Computed values

Calculations on Au2Cu13 (P-1) with EAM (force field) (remark: without LO-TO splitting) yield a maximum zone-center phonon frequency (no LO-TO splitting) of 245 1/cm.

Calculations on a neutral Ga interstitial in MgGa12 (Im-3) (26-atom cell) with DFT-r2SCAN yield a max. displacement of host atoms of 0.473 Å.

With DFT-r2SCAN, we obtain for Ta4Co3Ru5Al4 (P-43m) a ΔE_f of -0.66 eV/atom.

With DFT (LDA), we obtain for a sheet of Hf3S2Se3Te (Cm) (1 layer) (remark: doubtful) an ionization potential of 5.23 eV.

With DFT-HSE06, we obtain for Au-site Zn (Zn_Au) (10-fold site) in MgAu5As (P4/mmm) (1/20 substitution) (remark: doubtful: it includes the strain energy of another functional's geometry) a ΔE_sub of -0.23 eV.

With DFT-r2SCAN, we obtain for the (101) surface of Mo4Rh5Zn (P4/mmm) (5.4 Å film) a specific surface energy of 2.72 J/m².

Calculations on Pd-site Pt (Pt_Pd) in Sr2PdAuIn4 (Amm2) (1/4 substitution) with DFT-PBEsol yield a DOS near E_F (about ±0.4 eV) of 0.410 states/eV per atom.

Calculations on Ti2AgAl3 (P3m1) with LAK yield a DOS near E_F (about ±0.4 eV) of 0.588 states/eV per atom.